Crystal & Space group & Method & Calculated absorption onset energy minus bandgap [eV] & Direct-transition absorption onset at α = 10 × 10⁴ cm⁻¹ [eV] & Absorption coefficient at 589 nm from direct transitions [per μm] & Ideal solar conversion efficiency of a 0.5 micron thick PV cell without phonon-assisted absorption [%] \\
\hline
CsGdPo2 & R-3m & r2SCAN+rVV10 shifted to the HSE06 gap & 0.30 & 2.49 & 1.7 & 20.0 \\